Simulation summary

compound & case & functional & result \\
\hline
Rh–Ta pair (neutral atoms, isolated) & unrestricted formalism, lowest electronic state obtained & scalar-relativistic r2SCAN & mean-square total spin ⟨S²⟩ at a distance of 0.8 Å 2.55; mean-square total spin ⟨S²⟩ at a distance of 0.9 Å 2.02; mean-square total spin ⟨S²⟩ at a distance of 1 Å 2.13; mean-square total spin ⟨S²⟩ at a distance of 1.1 Å 2.20; mean-square total spin ⟨S²⟩ at a distance of 1.2 Å 1.06; mean-square total spin ⟨S²⟩ at a distance of 1.3 Å 2.01 \\
Sr–La pair (neutral atoms, isolated) & unrestricted formalism, lowest electronic state obtained & scalar-relativistic r2SCAN & mean-square total spin ⟨S²⟩ at a distance of 0.8 Å 0.83; mean-square total spin ⟨S²⟩ at a distance of 0.9 Å 3.76; mean-square total spin ⟨S²⟩ at a distance of 1 Å 3.76; mean-square total spin ⟨S²⟩ at a distance of 1.1 Å 3.77; mean-square total spin ⟨S²⟩ at a distance of 1.2 Å 0.78; mean-square total spin ⟨S²⟩ at a distance of 1.3 Å 8.77 \\
an isolated pair of neutral Y and I atoms & lowest electronic state found, spin-unrestricted & scalar-relativistic r2SCAN & mean-square total spin ⟨S²⟩ at a distance of 2.4 Å 0.00 \\
an isolated pair of neutral Ti and Cr atoms & lowest electronic state found, spin-unrestricted & scalar-relativistic r2SCAN & mean-square total spin ⟨S²⟩ at a distance of 0.5 Å 2.01; mean-square total spin ⟨S²⟩ at a distance of 0.6 Å 0.00; mean-square total spin ⟨S²⟩ at a distance of 0.7 Å 2.00; mean-square total spin ⟨S²⟩ at a distance of 0.8 Å 0.00; mean-square total spin ⟨S²⟩ at a distance of 0.9 Å 0.00; mean-square total spin ⟨S²⟩ at a distance of 1 Å 0.00 \\
Cr–In pair (neutral atoms, isolated) & unrestricted formalism, lowest electronic state obtained & scalar-relativistic r2SCAN & mean-square total spin ⟨S²⟩ at a distance of 2 Å 9.32; mean-square total spin ⟨S²⟩ at a distance of 2.2 Å 9.44; mean-square total spin ⟨S²⟩ at a distance of 2.4 Å 8.83; mean-square total spin ⟨S²⟩ at a distance of 2.6 Å 8.91 \\
Nb–Ir pair (neutral atoms, isolated) & unrestricted formalism, lowest electronic state obtained & scalar-relativistic r2SCAN & mean-square total spin ⟨S²⟩ at a distance of 0.35 Å 1.00; mean-square total spin ⟨S²⟩ at a distance of 0.4 Å 0.26; mean-square total spin ⟨S²⟩ at a distance of 0.45 Å 6.01; mean-square total spin ⟨S²⟩ at a distance of 0.5 Å 6.01; mean-square total spin ⟨S²⟩ at a distance of 0.6 Å 6.01; mean-square total spin ⟨S²⟩ at a distance of 0.7 Å 6.00 \\
Mo–Tc pair (neutral atoms, isolated) & unrestricted formalism, lowest electronic state obtained & scalar-relativistic r2SCAN & mean-square total spin ⟨S²⟩ at a distance of 1.3 Å 0.76; mean-square total spin ⟨S²⟩ at a distance of 1.4 Å 0.76; mean-square total spin ⟨S²⟩ at a distance of 1.5 Å 0.77; mean-square total spin ⟨S²⟩ at a distance of 1.6 Å 0.93; mean-square total spin ⟨S²⟩ at a distance of 1.8 Å 1.17; mean-square total spin ⟨S²⟩ at a distance of 2 Å 1.97 \\
isolated neutral Ba–Ba diatomic system & unrestricted formalism, lowest electronic state obtained & scalar-relativistic r2SCAN & mean-square total spin ⟨S²⟩ at a distance of 2.4 Å 2.02; mean-square total spin ⟨S²⟩ at a distance of 2.6 Å 2.04; mean-square total spin ⟨S²⟩ at a distance of 2.8 Å 2.07; mean-square total spin ⟨S²⟩ at a distance of 3 Å 2.23; mean-square total spin ⟨S²⟩ at a distance of 3.25 Å 2.35 \\
C–Ta pair (neutral atoms, isolated) & unrestricted formalism, lowest electronic state obtained & scalar-relativistic r2SCAN & mean-square total spin ⟨S²⟩ at a distance of 0.5 Å 0.75; mean-square total spin ⟨S²⟩ at a distance of 0.6 Å 3.76; mean-square total spin ⟨S²⟩ at a distance of 0.7 Å 3.76; mean-square total spin ⟨S²⟩ at a distance of 0.8 Å 3.76; mean-square total spin ⟨S²⟩ at a distance of 0.9 Å 3.75; mean-square total spin ⟨S²⟩ at a distance of 1 Å 3.75 \\
Mn–Pb pair (neutral atoms, isolated) & unrestricted formalism, lowest electronic state obtained & scalar-relativistic r2SCAN & mean-square total spin ⟨S²⟩ at a distance of 2.4 Å 5.44 \\
S–Cu pair (neutral atoms, isolated) & unrestricted formalism, lowest electronic state obtained & scalar-relativistic r2SCAN & mean-square total spin ⟨S²⟩ at a distance of 1.1 Å 0.75; mean-square total spin ⟨S²⟩ at a distance of 1.2 Å 0.76; mean-square total spin ⟨S²⟩ at a distance of 1.3 Å 0.76; mean-square total spin ⟨S²⟩ at a distance of 1.4 Å 0.76; mean-square total spin ⟨S²⟩ at a distance of 1.5 Å 0.76; mean-square total spin ⟨S²⟩ at a distance of 1.6 Å 0.76 \\
O–Ir pair (neutral atoms, isolated) & unrestricted formalism, lowest electronic state obtained & scalar-relativistic r2SCAN & mean-square total spin ⟨S²⟩ at a distance of 1.1 Å 0.76; mean-square total spin ⟨S²⟩ at a distance of 1.2 Å 0.76; mean-square total spin ⟨S²⟩ at a distance of 1.3 Å 0.76; mean-square total spin ⟨S²⟩ at a distance of 1.4 Å 0.77; mean-square total spin ⟨S²⟩ at a distance of 1.5 Å 0.77 \\
N–Kr pair (neutral atoms, isolated) & unrestricted formalism, lowest electronic state obtained & scalar-relativistic r2SCAN & mean-square total spin ⟨S²⟩ at a distance of 0.9 Å 0.75; mean-square total spin ⟨S²⟩ at a distance of 1 Å 0.75; mean-square total spin ⟨S²⟩ at a distance of 1.1 Å 0.75; mean-square total spin ⟨S²⟩ at a distance of 1.2 Å 0.76; mean-square total spin ⟨S²⟩ at a distance of 1.3 Å 0.76; mean-square total spin ⟨S²⟩ at a distance of 1.4 Å 0.76 \\
an isolated pair of neutral As and Bi atoms & lowest electronic state found, spin-unrestricted & scalar-relativistic r2SCAN & mean-square total spin ⟨S²⟩ at a distance of 1.4 Å 0.00; mean-square total spin ⟨S²⟩ at a distance of 1.5 Å 0.00; mean-square total spin ⟨S²⟩ at a distance of 1.6 Å 0.00; mean-square total spin ⟨S²⟩ at a distance of 1.8 Å 0.00; mean-square total spin ⟨S²⟩ at a distance of 2 Å 0.00; mean-square total spin ⟨S²⟩ at a distance of 2.2 Å 0.00 \\
an isolated pair of neutral H and Te atoms & lowest electronic state found, spin-unrestricted & scalar-relativistic r2SCAN & mean-square total spin ⟨S²⟩ at a distance of 0.05 Å 0.76; mean-square total spin ⟨S²⟩ at a distance of 0.07 Å 0.76; mean-square total spin ⟨S²⟩ at a distance of 0.1 Å 0.76; mean-square total spin ⟨S²⟩ at a distance of 0.125 Å 0.76; mean-square total spin ⟨S²⟩ at a distance of 0.15 Å 0.76; mean-square total spin ⟨S²⟩ at a distance of 0.2 Å 0.76 \\
Cl–Sb pair (neutral atoms, isolated) & unrestricted formalism, lowest electronic state obtained & scalar-relativistic r2SCAN & mean-square total spin ⟨S²⟩ at a distance of 0.25 Å 0.00; mean-square total spin ⟨S²⟩ at a distance of 0.3 Å 0.00; mean-square total spin ⟨S²⟩ at a distance of 0.35 Å 0.00; mean-square total spin ⟨S²⟩ at a distance of 0.4 Å 0.00; mean-square total spin ⟨S²⟩ at a distance of 0.45 Å 2.00; mean-square total spin ⟨S²⟩ at a distance of 0.5 Å 6.01 \\
an isolated pair of neutral S and La atoms & lowest electronic state found, spin-unrestricted & scalar-relativistic r2SCAN & mean-square total spin ⟨S²⟩ at a distance of 1.2 Å 3.75; mean-square total spin ⟨S²⟩ at a distance of 1.3 Å 3.76; mean-square total spin ⟨S²⟩ at a distance of 1.4 Å 0.96; mean-square total spin ⟨S²⟩ at a distance of 1.5 Å 0.98; mean-square total spin ⟨S²⟩ at a distance of 1.6 Å 0.76; mean-square total spin ⟨S²⟩ at a distance of 1.8 Å 0.75 \\
Be–B pair (neutral atoms, isolated) & unrestricted formalism, lowest electronic state obtained & scalar-relativistic r2SCAN & mean-square total spin ⟨S²⟩ at a distance of 0.05 Å 0.75; mean-square total spin ⟨S²⟩ at a distance of 0.07 Å 0.75; mean-square total spin ⟨S²⟩ at a distance of 0.1 Å 0.75; mean-square total spin ⟨S²⟩ at a distance of 0.125 Å 0.75; mean-square total spin ⟨S²⟩ at a distance of 0.15 Å 0.75; mean-square total spin ⟨S²⟩ at a distance of 0.2 Å 0.76 \\
Nb–Rh pair (neutral atoms, isolated) & unrestricted formalism, lowest electronic state obtained & scalar-relativistic r2SCAN & mean-square total spin ⟨S²⟩ at a distance of 0.3 Å 2.01; mean-square total spin ⟨S²⟩ at a distance of 0.35 Å 2.01; mean-square total spin ⟨S²⟩ at a distance of 0.4 Å 2.18; mean-square total spin ⟨S²⟩ at a distance of 0.45 Å 1.00; mean-square total spin ⟨S²⟩ at a distance of 0.5 Å 6.01; mean-square total spin ⟨S²⟩ at a distance of 0.6 Å 6.01 \\
an isolated pair of neutral C and Ge atoms & lowest electronic state found, spin-unrestricted & scalar-relativistic r2SCAN & mean-square total spin ⟨S²⟩ at a distance of 1.5 Å 2.02 \\
O–I pair (neutral atoms, isolated) & unrestricted formalism, lowest electronic state obtained & scalar-relativistic r2SCAN & mean-square total spin ⟨S²⟩ at a distance of 0.5 Å 0.76; mean-square total spin ⟨S²⟩ at a distance of 0.6 Å 0.76; mean-square total spin ⟨S²⟩ at a distance of 0.7 Å 0.75; mean-square total spin ⟨S²⟩ at a distance of 0.8 Å 0.75; mean-square total spin ⟨S²⟩ at a distance of 0.9 Å 0.75; mean-square total spin ⟨S²⟩ at a distance of 1 Å 0.76 \\
an isolated pair of neutral Al and Pb atoms & lowest electronic state found, spin-unrestricted & scalar-relativistic r2SCAN & mean-square total spin ⟨S²⟩ at a distance of 2 Å 0.77; mean-square total spin ⟨S²⟩ at a distance of 2.2 Å 3.76; mean-square total spin ⟨S²⟩ at a distance of 2.4 Å 3.76 \\
Sb–Pt pair (neutral atoms, isolated) & unrestricted formalism, lowest electronic state obtained & scalar-relativistic r2SCAN & mean-square total spin ⟨S²⟩ at a distance of 0.9 Å 0.75; mean-square total spin ⟨S²⟩ at a distance of 1 Å 0.75; mean-square total spin ⟨S²⟩ at a distance of 1.1 Å 0.76; mean-square total spin ⟨S²⟩ at a distance of 1.2 Å 3.76; mean-square total spin ⟨S²⟩ at a distance of 1.3 Å 3.76; mean-square total spin ⟨S²⟩ at a distance of 1.4 Å 0.76 \\
K–V pair (neutral atoms, isolated) & unrestricted formalism, lowest electronic state obtained & scalar-relativistic r2SCAN & mean-square total spin ⟨S²⟩ at a distance of 1.8 Å 6.14; mean-square total spin ⟨S²⟩ at a distance of 2 Å 12; mean-square total spin ⟨S²⟩ at a distance of 2.2 Å 12; mean-square total spin ⟨S²⟩ at a distance of 2.4 Å 6.10; mean-square total spin ⟨S²⟩ at a distance of 2.6 Å 6.11 \\